{"compound": "CsAu2P", "space_group": "Cmcm", "method": "HSE06", "lattice constant a [Å]": 4.585, "lattice constant b [Å]": 14.79, "lattice constant c [Å]": 7.648, "density [g/cm³]": 7.148, "mean distance to the nearest neighbour [Å]": 2.700, "shortest distance between two atoms [Å]": 2.357}
{"compound": "In3Se4", "space_group": "R-3m", "system": "platinum substituting for indium (6-fold site), on 1 of 12 sublattice sites", "method": "r²SCAN", "remark": "doubtful: it includes the strain energy of another functional's geometry", "substitution energy [eV]": 0.5}
{"compound": "MgYCo4", "space_group": "F-43m", "method": "LDA", "remark": "doubtful: it includes the strain energy of another functional's geometry", "formation energy [eV/atom]": -0.1}
{"compound": "zircon-type GdVO4", "method": "GGA-PBEsol", "net magnetic moment [μB/atom]": 1.2}
{"compound": "Cd10SSe5Te4", "space_group": "P1", "system": "I substituting for Te (site 1 of 4), 1 in 8", "method": "r²SCAN", "substitution energy [eV]": 0.5}
{"compound": "NaSrBi(10-10) slab", "space_group": "P-62m", "system": "21.6 Å thick film", "method": "sX-LDA", "theoretical band gap [eV]": 0.4}
{"compound": "ScIn2GaN4", "space_group": "Cm", "system": "(010) surface, 6.4 Å film", "method": "GGA-PBEsol", "electron affinity [eV]": 4.3}
{"compound": "Ca4HfNb3N8", "space_group": "R-3m", "method": "GGA-PBEsol", "elastic constant C33 [GPa]": 383.7, "elastic constant C44 [GPa]": 143.4, "Poisson's ratio (Hill average)": 0.202}
{"compound": "MgZr2", "system": "(10-11) film, about 14 Å thick, with Cd for the outermost Mg", "method": "GGA-PBEsol", "work function [eV]": 4.0}
{"compound": "PdNb2Se3S3", "space_group": "Cm", "method": "r2SCAN-L", "density of states within about 0.4 eV of the Fermi level [states/eV per atom]": 0.181}
{"compound": "B4Te3SeS4", "space_group": "P1", "method": "LDA", "remark": "doubtful: the cell and its end members may not have kept one structure", "energy of mixing from BSeS and BTeS in the P-1 structure [meV/atom]": 3.653}
{"compound": "Ca6NbO8", "space_group": "Fm-3m", "system": "neutral oxygen interstitial, 30-atom simulation cell", "method": "TM", "density of states within about 0.4 eV of the Fermi level [states/eV per atom]": 0.002}
{"compound": "SrRh2Al2", "space_group": "P4/nmm", "system": "(100) surface, 8.6 Å film", "method": "GGA-PBEsol", "density of states within about 0.2 eV of the Fermi level [states/eV per atom]": 0.520}
{"compound": "Pt5Pd", "space_group": "P4/mmm", "method": "r2SCAN+SOC", "density of states within about 0.2 eV of the Fermi level [states/eV per atom]": 1.594}
{"compound": "GeSi2(1 1 0) slab", "space_group": "I4_1/amd", "system": "8.3-Å-thick slab passivated with hydrogen", "method": "GGA-PBEsol", "ionization energy [eV]": 5.0}
{"compound": "MgSnIn4Se8", "space_group": "R3m", "system": "neutral selenium vacancy (next to 3 In and 1 Sn), 28-atom host supercell, chemical potentials taken from the elemental phases", "method": "rev-vdW-DF2", "remark": "doubtful: it includes the strain energy of another functional's geometry", "formation energy [eV]": 0.5}
{"compound": "Zr2Ge", "system": "thin film exposing the (101) face, thickness ≈ 10 Å", "method": "HSE06", "remark": "doubtful: this k-mesh is coarse for a metal", "work function [eV]": 3.4}
{"compound": "Pt4Cu3Sn", "space_group": "I4/mmm", "system": "neutral copper vacancy (next to 4 Cu and 8 Pt), 32-atom host supercell, chemical potentials taken from the elemental phases", "method": "r2SCAN+D3(BJ)-ATM", "formation energy [eV]": 1.4}
{"compound": "BaNi4O8", "space_group": "R-3m", "system": "Mn substituting for Ni (site 1 of 2), 1 in 8", "method": "HSE06", "remark": "doubtful: the cells may differ in a second way, such as a distortion that only some of them made, so their differences needn't come from the stated change", "density of states within about 0.4 eV of the Fermi level [states/eV per atom]": 0.004}
{"compound": "ScAlN2", "system": "(001) film, about 8 Å thick ({100} on the underlying cubic axes), with Y for the outermost Sc", "method": "r²SCAN", "work function [eV]": 2.0}
{"compound": "cubic antiperovskite Sr3NBi", "system": "arsenic substituting for nitrogen, on 1 of 7 sublattice sites", "method": "PBEsol+D3(BJ)", "remark": "doubtful: it includes the strain energy of another functional's geometry", "substitution energy [eV]": 1.2}
{"compound": "BaMgLaBiO5", "space_group": "Imm2", "method": "HSE06", "theoretical band gap [eV]": 3.6}
{"compound": "ilmenite-type ZnTiO3", "space_group": "R-3", "system": "V substituting for Zn, 25% V", "method": "GGA-PBEsol", "net spin moment of the cell [μB]": 3, "largest spin moment on one atom [μB]": 1.790}
{"compound": "Sr2MnSi2O7 melilite", "system": "neutral oxygen vacancy (site 1 of 3), 48-atom host supercell, chemical potentials taken from the elemental phases", "method": "HSE06", "remark": "doubtful: it includes the strain energy of another functional's geometry", "formation energy [eV]": 5.6}